* amorphous mixed oxide of indium, gallium and zinc in the atomic proportions 3:1:2, O atom (neighbours Ga at 1.84 Å (which has 4 O), Ga at 1.87 Å (4 O), Ga at 2.04 Å (5 O); H at 2.11 Å; 2.11 Å from the defect) at interstitial H (charge -1; as H on metal; nearest metals In at 1.7 Å, Ga at 1.9 Å, Zn at 2.9 Å, Ga at 3.0 Å and Ga at 3.2 Å): HSE06 on r2SCAN geometries (remark: such values missed their lab check; a learned potential made the glass; usually not the lowest form at this charge) C_Q(¹⁷O) 6.32 MHz, ηQ 0.33
* amorphous mixed oxide of indium, gallium and zinc in the atomic proportions 1:3:2, O atom (bonded to 2 Ga and 1 Zn; 3.35 Å from the defect) at an O vacancy (charge +2; the missing O was bonded to 1 In, 1 Ga and 1 Zn; nearest metals Zn at 2.4 Å, In at 2.9 Å, Ga at 3.2 Å, Ga at 3.3 Å and Ga at 3.4 Å): LAK on r2SCAN geometries (remark: such values missed their lab check; a learned potential made the glass) C_Q(¹⁷O) 6.09 MHz
* amorphous In-Ga oxide (In:Ga = 1:1), O atom (bonded to 1 In and 2 Ga; 3.39 Å from the defect) at interstitial H (charge +1; as a hydroxyl; nearest metals Ga at 2.4 Å, In at 2.7 Å, In at 2.8 Å, Ga at 3.1 Å and Ga at 3.3 Å): LAK on r2SCAN geometries (remark: such values missed their lab check; a learned potential made the glass) C_Q(¹⁷O) 6.11 MHz
* InGaZnO4 quenched into the amorphous state at 3 K ps⁻¹, O atom (bonded to 1 In and 2 Ga; 2.87 Å from the defect) at an O vacancy holding one H (charge +1; as H on metal; the missing O was bonded to 1 In, 1 Ga and 1 Zn; nearest metals In at 1.7 Å, Ga at 2.1 Å, Zn at 2.2 Å, Zn at 2.8 Å and Ga at 3.0 Å): HSE06 on r2SCAN geometries (remark: such values missed their lab check; a learned potential made the glass) C_Q(¹⁷O) 3.83 MHz
* amorphous In-Ga-Zn oxide (In:Ga:Zn = 3:1:1), O atom (bonded to 3 In and 1 Zn at 1.93 to 2.24 Å), defect-free, quenched sample 2: HSE06 on r2SCAN geometries (remark: such values missed their lab check; a learned potential made the glass) C_Q(¹⁷O) 3.77 MHz
* In2O3 with an amorphous structure, O atom (bonded to 4 In; 2.75 Å from the defect) at an O vacancy (charge +2; the missing O was bonded to 4 In; nearest metals In at 2.5 Å, In at 2.6 Å, In at 2.6 Å, In at 2.8 Å and In at 3.3 Å): DFT-r2SCAN (remark: such values missed their lab check; a learned potential made the glass) C_Q(¹⁷O) 3.53 MHz, ηQ 0.44
* amorphous In-Ga-Zn oxide (In:Ga:Zn = 1:1:2), O atom (bonded to 2 Ga and 1 Zn; 3.01 Å from the defect) at an O vacancy (charge 0; the missing O was bonded to 2 Ga and 1 Zn; nearest metals Ga at 1.5 Å, Ga at 1.8 Å, Ga at 3.2 Å, Zn at 3.3 Å and Zn at 3.4 Å): HSE06 on r2SCAN geometries (remark: such values missed their lab check; a learned potential made the glass; includes a lasting rearrangement of the glass) C_Q(¹⁷O) -4.32 MHz
* amorphous In-Ga oxide (In:Ga = 1:2), O atom (bonded to 1 In and 2 Ga; 2.95 Å from the defect) at interstitial H (charge -1; as H on metal; nearest metals In at 1.8 Å, Ga at 2.1 Å, Ga at 3.1 Å, Ga at 3.4 Å and Ga at 3.7 Å): LAK on r2SCAN geometries (remark: such values missed their lab check; a learned potential made the glass; usually not the lowest form at this charge) C_Q(¹⁷O) 4.63 MHz
* a-In-Zn-O (cation ratio In:Zn = 2:1), O atom (bonded to 3 In and 1 Zn; 3.89 Å from the defect) at interstitial H (charge -1; as a hydroxyl; nearest metals In at 2.5 Å, Zn at 2.6 Å, In at 2.7 Å, In at 2.9 Å and In at 2.9 Å): DFT-r2SCAN (remark: such values missed their lab check; a learned potential made the glass; it may ionize in a larger cell; metals trap two of the electrons, and in HSE06 such forms are almost never as stable as charge +1; includes a lasting rearrangement of the glass) C_Q(¹⁷O) 3.36 MHz, ηQ 0.28
* a-In-Ga-O (cation ratio In:Ga = 2:1), O atom (bonded to 3 Ga; 3.65 Å from the defect) at an O vacancy (charge +2; the missing O was bonded to 3 In and 1 Ga; nearest metals In at 2.1 Å, Ga at 2.1 Å, In at 2.4 Å, In at 2.7 Å and Ga at 3.1 Å): HSE06 on r2SCAN geometries (remark: such values missed their lab check; a learned potential made the glass) C_Q(¹⁷O) 6.01 MHz
* amorphous In-Ga-Zn oxide (In:Ga:Zn = 2:1:1), O atom (bonded to 1 In, 1 Ga and 2 Zn; 2.99 Å from the defect) at an O vacancy holding two H (charge 0; as two H on metals; the missing O was bonded to 2 In and 2 Zn; nearest metals Zn at 2.0 Å, In at 2.1 Å, In at 2.2 Å, Zn at 2.5 Å and Zn at 3.4 Å): DFT-r2SCAN (remark: such values missed their lab check; a learned potential made the glass) C_Q(¹⁷O) -1.18 MHz, ηQ 0.54
* amorphous mixed oxide of indium, gallium and zinc in the atomic proportions 1:3:6, O atom (bonded to 4 Zn; 3.02 Å from the defect) at an O vacancy holding one H (charge -1; as H on metal; the missing O was bonded to 1 In, 1 Ga and 2 Zn; nearest metals Ga at 1.9 Å, Zn at 2.0 Å, Zn at 2.3 Å, In at 2.9 Å and Zn at 3.5 Å): LAK on r2SCAN geometries (remark: such values missed their lab check; a learned potential made the glass; it may ionize in a larger cell; metals trap two of the electrons, and in HSE06 such forms are almost never as stable as charge +1) C_Q(¹⁷O) 1.48 MHz
* amorphous mixed oxide of indium, gallium and zinc in the atomic proportions 5:1:3, O atom (bonded to 2 In and 2 Zn at 1.98 to 2.24 Å), melt-quench model no. 4, without defects: DFT-r2SCAN (remark: such values missed their lab check; a learned potential made the glass; the sign means little, as η is near 1) C_Q(¹⁷O) 1.53 MHz, ηQ 1
* amorphous mixed oxide of indium, gallium and zinc in the atomic proportions 1:4:1, O atom (bonded to 1 Ga and 2 Zn at 1.83 to 1.94 Å), melt-quench model no. 1, without defects: HSE06 on r2SCAN geometries (remark: such values missed their lab check; a learned potential made the glass) C_Q(¹⁷O) 5.71 MHz
* amorphous mixed oxide of indium, gallium and zinc in the atomic proportions 5:1:6, O atom (neighbours Zn at 1.94 Å (which has 4 O), Zn at 1.96 Å (4 O), Zn at 1.96 Å (4 O), In at 2.28 Å (6 O); 3.84 Å from the defect) at an O vacancy holding one H (charge +1; as H on metal; the missing O was bonded to 2 In and 2 Zn; nearest metals Zn at 2.0 Å, In at 2.2 Å, Zn at 2.2 Å, In at 2.3 Å and Ga at 3.7 Å): LAK on r2SCAN geometries (remark: such values missed their lab check; a learned potential made the glass) C_Q(¹⁷O) 1.51 MHz, ηQ 0.61
* amorphous In-Ga-Zn oxide (In:Ga:Zn = 3:2:1), O atom (bonded to 1 In, 1 Ga and 1 Zn; 3.67 Å from the defect) at interstitial H (charge +1; as a hydroxyl; nearest metals In at 2.4 Å, In at 2.6 Å, Ga at 2.6 Å, Ga at 2.6 Å and Zn at 2.7 Å): LAK on r2SCAN geometries (remark: such values missed their lab check; a learned potential made the glass; the sign means little, as η is near 1) C_Q(¹⁷O) -4.74 MHz